Computed values

r2SCAN run on AlAu2Y2 in Cmmm (remark: without LO-TO splitting) finished: highest Γ-point phonon frequency = 286 cm⁻¹
PBEsol run on OsTaP in P-62m finished: average DOS within approximately ±0.2 eV of the Fermi level = 0.775 states/eV per atom, G_VRH = 101.0 GPa, Young's modulus (Voigt–Reuss–Hill average) = 272.1 GPa, C11 = 498.4 GPa, C12 = 218.2 GPa, C13 = 224.2 GPa
BLYP run on ordered AlP0.4As0.6 in I-4m2 finished: calculated minimum vertical band gap = 1.788 eV
r2SCAN run on B2AsSb in P-4m2, uniaxially strained by -2.25% along [001] finished: cell length a = 3.567 Å, c-axis lattice parameter = 4.930 Å, density = 5.778 g/cm3, mean nearest-neighbour (NN) spacing = 2.141 Å, shortest B–neighbor distance in the first coordination shell = 2.112 Å, d_max from B to its first coordination shell = 2.227 Å
PBEsol run on SrSiF in R-3m finished: bulk elastic modulus = 65 GPa
rMS-RPBEl run on Al2PtSrSi in I4mm finished: average DOS within approximately ±0.2 eV of the Fermi level = 0.356 states/eV per atom
LDA run on CaMg5Se6 in C2/m (remark: doubtful: it includes the strain energy of another functional's geometry) finished: formation energy = -1.40 eV per atom
r2SCAN+D4 run on LiLa2CuO2S2 in P-4m2 finished: static relative permittivity = 17.9